Calculations on cubic TiRu [Pm-3m, cubic] (on the lattice of HfRu) with GGA-PBEsol yield an elastic constant C44 of 52.06 GPa, a Poisson's ratio (Hill average) of 0.233, a longitudinal speed of sound in a polycrystal of 5.242 km/s, a transverse speed of sound in a polycrystal of 3.095 km/s and an elastic Debye temperature of 400.8 K.

Calculations on L11 PdPt with LAK (remark: doubtful) yield a density of states within about 0.4 eV of the Fermi level of 1.445 states/eV per atom.